Simulation summary

Calculations on an O atom (bonded to 2 Ga and 1 Zn; 2.88 Å from the defect) at interstitial H (charge -1; as H on metal; nearest metals Ga at 1.6 Å, Ga at 2.7 Å, Zn at 2.8 Å, Zn at 3.0 Å and Ga at 3.0 Å) in amorphous Ga-Zn-O with Ga:Zn = 2:1 with r2SCAN (remark: such values missed their lab check; a learned potential made the glass; usually not the lowest form at this charge; includes a lasting rearrangement of the glass) yield a NQCC C_Q for ¹⁷O of -3.41 MHz and an asymmetry ηQ of the quadrupole coupling tensor of 0.67.